Computed values

| formula | symmetry | system | theory | remark | result |
|---|---|---|---|---|---|
| monoclinic V2CrTa3C6 | #12 | biaxially strained by +2.4% in the (100) plane | GGA-PBEsol | - | first-shell Cr bond distance (max.) 2.158 Å; lattice strain Δd/d_0 of the (100) planes -1.326 % |
| HFeS2 | Cmcm | - | GGA-PBEsol | doubtful | enthalpy of formation -0.30 eV atom⁻¹ |